Simulation summary

- Ge, As_{Ge}-Ga_{Ge} complex, at the experimental lattice parameters, charge state 0: r2SCAN (remark: such values missed their lab check; one k-point can split like atoms by about 0.3 eV) initial-state contribution to the Ge 2p XPS binding-energy shift from the pristine crystal, averaged over 3 atoms 3.0 Å from the defect centre -0.33 eV, initial-state contribution to the Ge 2p XPS binding-energy shift from the pristine crystal, averaged over 3 atoms 3.1 Å from the defect centre 0.35 eV, initial-state contribution to the Ge 2p XPS binding-energy shift from the pristine crystal, averaged over 5 atoms 4.2 Å from the defect centre 0.06 eV, initial-state contribution to the Ge 2p XPS binding-energy shift from the pristine crystal, averaged over 3 atoms 5.0 Å from the defect centre -0.07 eV
- rutile GeO₂ in P4₂/mnm, N_{O} center, charge state -1: r2SCAN (remark: such values missed their lab check) initial-state Ge 2p core-level binding energy shift relative to the pristine crystal, averaged over 2 atoms at 1.8 Å from the defect center (lower value of 2 inequivalent site types at that distance) -0.83 eV, Ge 2p BE shift vs. defect-free bulk in the initial-state approximation (single atom 1.8 Å from the defect centre, higher-valued of 2 environments at this distance) -0.76 eV, O 1s EB(defective) − EB(pristine) in the initial-state picture for an atom 2.5 Å from the defect centre -0.71 eV, initial-state contribution to the O 1s XPS binding-energy shift from the pristine crystal, averaged over 8 atoms 2.7 Å from the defect centre -0.45 eV, initial-state contribution to the O 1s XPS binding-energy shift from the pristine crystal, averaged over 2 atoms 2.9 Å from the defect centre -0.41 eV, O 1s EB(defective) − EB(pristine) in the initial-state picture for an atom 3.2 Å from the defect centre -0.24 eV